Simulation summary

HSE06 predicts that hydrogen in an interstitial position complexed with nitrogen in an interstitial position in 4H-CSi (4H polytype, charge +1, spin 1/2, about Cs symmetry, nucleus: H with 1 C at 1.09 Å, part of the defect, 1.98 Å from the atom with the most spin) has a principal ¹H hyperfine value (smallest in size) of -1.02 MHz, a principal ¹H hyperfine value (middle in size) of -14.4 MHz and a principal ¹H hyperfine value (largest in size) of -21.8 MHz.